First-principles data

We ran PBEsol on Ag2SnSTe2 (No. 36) and found that its Debye temperature (elastic) is 161.7 K. We ran PET-OMAD-S (machine-learned potential) on Ba3Ti2SnO9 (P-3m1) and found that its lowest optical phonon frequency at Γ (imaginary shown as negative) is 75.17 1/cm. When SnSi3 (No. 166) is calculated with r2SCAN, the mean atomic volume is 24 Å^3/atom. When GeSi5N8 (No. 216) is calculated with HSE06, the calculated band gap is 4.9 eV. We ran rVV10 on VReS3Te (No. 156) (in the MoReS3Te lattice) and found that its calculated band gap is 0.0 eV. When Rb2ZrClI3Br2 (No. 8) (ε_[001] = +1%, uniaxial) is calculated with r2SCAN, the energy difference ΔE with respect to the unstrained lattice is 0.202 meV per atom and the σ_uniaxial (tensile > 0) is 0.161 GPa. When Li2CaI4 (No. 12) is calculated with PET-OMat-S (machine-learned potential), the formation energy per atom is -1.5 eV atom⁻¹. When SrMg2PAs (No. 8) is calculated with PBEsol, the ε(0) is 15. When Zr2CO (No. 166) is calculated with SevenNet-0 (machine-learned potential), the modulus of rigidity (Hill average) is 81.17 GPa, the E_Hill is 214.0 GPa, the elastic stiffness c11 is 321.9 GPa, the elastic stiffness c12 is 147.8 GPa, the elastic stiffness c13 is 141.5 GPa and the elastic stiffness c33 is 270.8 GPa. When Pb2TeSe6 (C2/m) is calculated with LDA, the formation energy per atom is -0.1 eV atom⁻¹. We ran HISS+SOC on YZrGe (No. 129) and found that its mean atomic volume is 23 Å^3/atom. We ran PBEsol on Lu2InSe (No. 166) and found that its DOS near E_F (about ±0.2 eV) is 0.446 states/eV per atom, its average v_F is 5.071 10⁵ m/s, its modulus of rigidity (Hill average) is 36.42 GPa, its E_Hill is 93.88 GPa, its elastic stiffness c11 is 119.3 GPa and its elastic stiffness c12 is 33.90 GPa. We ran PBEsol on Ta2V3W (No. 166) and found that its ρλ figure of merit for basal-plane transport is 23.40 10⁻¹⁶ Ω m², its bulk resistivity × MFP, c direction is 19.52 10⁻¹⁶ Ω m², its VRH Poisson's ratio is 0.331, its polycrystalline longitudinal sound velocity is 5.250 km/s, its transverse sound velocity v_t of the polycrystalline aggregate is 2.637 km/s and its Debye temperature (elastic) is 355.3 K. We ran HSE06 on Ca2PtH4 (No. 139) and found that its calculated band gap is 0.5 eV. We ran r2SCAN on K2Li2ThO4 (C2/m) and found that its calculated band gap is 3.8 eV. When Mg3CdS4 (P-43m) (-0.75% uniaxial strain along [001]) is calculated with PET-OMAD-S (machine-learned potential), the mean atomic volume is 23 Å^3/atom.